DFT results

RPBE//r2SCAN+rVV10 run on hydroxylated α-cristobalite SiO2(101) (single silanols, 4.9 OH/nm²), reaction O-AlMe(OiPr)* + NH2 → O-Al(OiPr)(CH2)* + NH3 (hydrogen abstraction by a radical; following O-H* + AlMe2(OiPr) → O-AlMe(OiPr)* + CH4; the grafted Al is bonded to one O and one OH of the surface), 1.63 nm² cell (remark: not checked against measurements) finished: pre-reaction adsorption energy (negative = energetically favorable) = -0.39 eV
r2SCAN+rVV10 run on otherwise clean GaN(10-10) surface, reaction H2O(g) + Cl* → OH* + HCl(g) (exchange with a surface group; the molecule's H atom bonds to the surface group's Cl atom, and the rest of the molecule stays on the surface) at a surface Ga atom, a neighbouring N bears H, 1.32 nm² cell (remark: not checked against measurements) finished: ΔE_ads before reaction (negative if bound) = -1.74 eV, reaction energy after desorption of the gaseous product, relative to the separated reactants = 1.02 eV
r2SCAN+rVV10 run on Ge(111), with one H on each top Ge atom, reaction Ge-H* + Si2Cl6 → Ge-Si(SiCl3)Cl2* + HCl (ligand exchange on a hydrogen-ended surface; SiCl3 = trichlorosilyl), 1.25 nm² cell (remark: not checked against measurements) finished: ΔE_ads before reaction (negative if bound) = -0.33 eV, reaction energy after desorption of the gaseous product, relative to the separated reactants = 0.38 eV, E(adsorbed products) − E(separated reactants), before desorption = 0.19 eV, energy of desorption of the gaseous product = 0.19 eV
RPBE//r2SCAN+rVV10 run on Si0.5Ge0.5(100) 2×1 with a single Cl bonded to each dimer atom, etch step (*Ge)SiCl3 + Cl(g) → *Ge• + SiCl4(g) (Cl• breaking the last Si-Ge back bond, from the Si side; once the site has reacted with 2 Cl2), at a site where one Si atom starts bonded to Cl at 2.07, Cl at 2.07, Cl at 2.09, Cl at 2.68, Ge at 2.55 Å, 1.22 nm² cell (remark: not checked against measurements; includes the strain of a crowded layer; one random arrangement of the alloy; without the halogen atom's spin-orbit coupling) finished: adsorption energy of the reactant in the initial state, negative when bound = -0.19 eV
HSE06-D3(BJ)//r2SCAN+rVV10 run on β-Si3N4(0001) surface with 6.0 NH2/nm² and 6.0 NH/nm², reaction N-Si(SiCl3)Cl2* + N2H4 → N-Si(SiCl3)Cl(NHNH2)* + HCl (co-reactant's ligand exchange; following N-H* + Si2Cl6 → N-Si(SiCl3)Cl2* + HCl; the grafted Si is bonded to one NH of the surface; SiCl3 = trichlorosilyl), 1.50 nm² cell (remark: not checked against measurements) finished: ΔE_ads before reaction (negative if bound) = -0.72 eV, reaction energy after desorption of the gaseous product, relative to the separated reactants = 0.40 eV, reaction energy for the lowest-energy site found, between separated reactants and separated products = 0.22 eV, E(adsorbed products) − E(separated reactants), before desorption = -0.67 eV, energy of desorption of the gaseous product = 1.07 eV
RPBE//r2SCAN+rVV10 run on hydroxylated rutile SnO2(110), with 4.7 terminal OH and 4.7 bridging OH per nm², reaction OH* + phenol → OPh* + H2O (surface group's replacement), 1.29 nm² cell (remark: not checked against measurements; sensitive to the slab's thickness) finished: ΔE_ads before reaction (negative if bound) = 0.09 eV, reaction energy after desorption of the gaseous product, relative to the separated reactants = 0.77 eV, reaction energy for the lowest-energy site found, between separated reactants and separated products = 0.52 eV, E(adsorbed products) − E(separated reactants), before desorption = 0.54 eV, energy of desorption of the gaseous product = 0.23 eV
HSE06-D3(BJ)//r2SCAN+rVV10 run on bare (0001) surface of α-Al2O3, etch step Cl2(g) → Cl (on 1 Al) + Cl (on 1 O), with the surface's O-Al formed (Cl2 breaking its Cl-Cl bond), 1.37 nm² cell (remark: not checked against measurements) finished: adsorption energy of the reactant in the initial state, negative when bound = -0.57 eV, reaction energy referenced to the separated reactants = -0.97 eV
HSE06-D3(BJ)//r2SCAN+rVV10 run on dimerized Si(100)-(2×1) with one terminal Si-H bond per dimer atom, etch step H2O2(g) → H2O (near the surface, with no covalent bond to it) + O (on the site's neighbour Si and a further Si), with the surface's Si-Si parted (the first reaction of H2O2 near the C-Si back bond of (*Si)2(*SiH)CH; C in place of the reacting Si atom), 1.18 nm² cell (remark: not checked against measurements) finished: energy of adsorption before reaction (negative = favourable) = -0.34 eV, ΔE_rxn from isolated reactants to product = -5.47 eV
RPBE//r2SCAN+rVV10 run on bare GaAs(111)A-(2×2), reaction PH3(g) → PH2* + H* (dissociative adsorption; PH2 goes to the Ga atom and H to the As atom) at two bonded surface atoms (bare Ga and bare As), 1.66 nm² cell (remark: not checked against measurements) finished: ΔE_ads before reaction (negative if bound) = -0.05 eV, energy of reaction, from isolated reactants to product = 0.20 eV